Computed values

Ba$_2$HfS$_2$Se$_2$ (I4/mmm) (+2.4% biaxial strain in the (001) plane, other dimensions held) was studied in PBEsol, where its computed min. direct gap equals 0.613 eV. BaBiAsO$_6$ (P312) was studied in r2SCAN+D3(BJ), where its computed min. direct gap equals 2.343 eV.